- SrLaCu₄ (space group No. 47): DFT-r2SCAN absolute value of the nuclear quadrupole coupling constant of lanthanum 22.4 MHz, frequency of the uppermost La NQR line 4.81 MHz
- HfZrCuZn (space group No. 99): DFT-r2SCAN absolute value of the nuclear quadrupole coupling constant of zirconium 6.44 MHz, frequency of the uppermost Zr NQR line 1.88 MHz, EFG Vzz (Cu) -1.08 ×10²¹ V/m², EFG asymmetry (Cu) 0.01, absolute value of the nuclear quadrupole coupling constant of copper 5.75 MHz, frequency of the uppermost Cu NQR line 2.87 MHz
- Zr₃NiPtAuZn₃ (space group No. 174): DFT-r2SCAN absolute value of the nuclear quadrupole coupling constant of nickel 23.6 MHz, frequency of the uppermost Ni NQR line 11.8 MHz, EFG Vzz (Zn) -2.57 ×10²¹ V/m², EFG asymmetry (Zn) 0.96, absolute value of the nuclear quadrupole coupling constant of zinc 7.58 MHz, frequency of the uppermost Zn NQR line 2.02 MHz
- TiBi (space group P63/mmc): DFT-r2SCAN absolute value of the nuclear quadrupole coupling constant of bismuth 72.1 MHz, frequency of the uppermost Bi NQR line 11.7 MHz
- NbMnAs (space group No. 62): DFT-r2SCAN absolute value of the nuclear quadrupole coupling constant of manganese 21.8 MHz, frequency of the uppermost Mn NQR line 6.12 MHz, EFG Vzz (As) -2.71 ×10²¹ V/m², EFG asymmetry (As) 0.98, absolute value of the nuclear quadrupole coupling constant of arsenic 20.4 MHz, frequency of the uppermost As NQR line 11.7 MHz
- CrTaO5 (space group Pnma): r2SCAN+U absolute value of the nuclear quadrupole coupling constant of tantalum 325 MHz, frequency of the uppermost Ta NQR line 65.6 MHz
- NaGd(NH₂)₄ (space group No. 15): DFT-r2SCAN absolute value of the nuclear quadrupole coupling constant of gadolinium 199 MHz, frequency of the uppermost Gd NQR line 114 MHz
- C₁₂H₁₂Br₂CdN₂O₂ (space group No. 2): r2SCAN+rVV10 absolute value of the nuclear quadrupole coupling constant of bromine 134 MHz, frequency of the uppermost Br NQR line 69.1 MHz
- La₂AuAl (space group No. 123): DFT-r2SCAN absolute value of the nuclear quadrupole coupling constant of aluminum 6.29 MHz, frequency of the uppermost Al NQR line 1.89 MHz
- Tl₃Re₂OCl₁₀ (space group No. 139): r2SCAN+rVV10 absolute value of the nuclear quadrupole coupling constant of oxygen 2.28 MHz, frequency of the uppermost O NQR line 0.680 MHz
- La₂Ir₃Ga (space group No. 166): DFT-r2SCAN absolute value of the nuclear quadrupole coupling constant of gallium 24.2 MHz, frequency of the uppermost Ga NQR line 12.1 MHz
- LaCuO₃ (space group No. 62): DFT-r2SCAN absolute value of the nuclear quadrupole coupling constant of copper 1.41 MHz, frequency of the uppermost Cu NQR line 0.756 MHz
- LaIn₂Al (space group No. 123): DFT-r2SCAN absolute value of the nuclear quadrupole coupling constant of indium 208 MHz, frequency of the uppermost In NQR line 34.6 MHz, EFG Vzz (Al) 2.44 ×10²¹ V/m², EFG asymmetry (Al) 0.00, absolute value of the nuclear quadrupole coupling constant of aluminum 8.66 MHz, frequency of the uppermost Al NQR line 2.60 MHz
- Sr2ZrSe4 (space group Pbam): r2SCAN+rVV10 absolute value of the nuclear quadrupole coupling constant of zirconium 36.0 MHz, frequency of the uppermost Zr NQR line 10.7 MHz
- KUNbO6 (space group Pnma): DFT-r2SCAN absolute value of the nuclear quadrupole coupling constant of niobium 21.6 MHz, frequency of the uppermost Nb NQR line 3.46 MHz
- Mg₂Co (space group No. 140): DFT-r2SCAN absolute value of the nuclear quadrupole coupling constant of cobalt 19.9 MHz, frequency of the uppermost Co NQR line 4.27 MHz
- La2Zn15Ga2 (space group R-3m): DFT-r2SCAN absolute value of the nuclear quadrupole coupling constant of gallium 25.9 MHz, frequency of the uppermost Ga NQR line 13.0 MHz
- La₂Be₂GeO₇ (space group No. 113): DFT-r2SCAN absolute value of the nuclear quadrupole coupling constant of beryllium 0.606 MHz, frequency of the uppermost Be NQR line 0.320 MHz, EFG Vzz (Ge) 3.04 ×10²¹ V/m², EFG asymmetry (Ge) 0.00, absolute value of the nuclear quadrupole coupling constant of germanium 14.4 MHz, frequency of the uppermost Ge NQR line 2.40 MHz
- CsTl2InCl6 (space group R-3): r2SCAN+rVV10 absolute value of the nuclear quadrupole coupling constant of chlorine 19.9 MHz, frequency of the uppermost Cl NQR line 10.1 MHz
- PtZnAl (space group No. 63): DFT-r2SCAN absolute value of the nuclear quadrupole coupling constant of aluminum 1.86 MHz, frequency of the uppermost Al NQR line 0.523 MHz
- InAl₂CrS₆ (space group No. 15): DFT-r2SCAN absolute value of the nuclear quadrupole coupling constant of aluminum 3.56 MHz, frequency of the uppermost Al NQR line 0.948 MHz, EFG Vzz (Cr) -0.41 ×10²¹ V/m², EFG asymmetry (Cr) 0.80, absolute value of the nuclear quadrupole coupling constant of chromium 1.48 MHz, frequency of the uppermost Cr NQR line 0.817 MHz
- Ca₂(O₂)F₂ (space group No. 12): DFT-r2SCAN absolute value of the nuclear quadrupole coupling constant of oxygen 18.6 MHz, frequency of the uppermost O NQR line 5.59 MHz, EFG Vzz (F) -1.31 ×10²¹ V/m², EFG asymmetry (F) 0.70
- Ba₃SrRhO₆ (space group No. 167): DFT-r2SCAN absolute value of the nuclear quadrupole coupling constant of strontium 135 MHz, frequency of the uppermost Sr NQR line 22.4 MHz, EFG Vzz (Rh) -17.1 ×10²¹ V/m², EFG asymmetry (Rh) 0.23, EFG Vzz (O) 10.0 ×10²¹ V/m², EFG asymmetry (O) 0.12
- InCrTe₂ (space group No. 166): r2SCAN+rVV10 absolute value of the nuclear quadrupole coupling constant of chromium 3.36 MHz, frequency of the uppermost Cr NQR line 1.68 MHz, EFG Vzz (Te) 5.81 ×10²¹ V/m², EFG asymmetry (Te) 0.00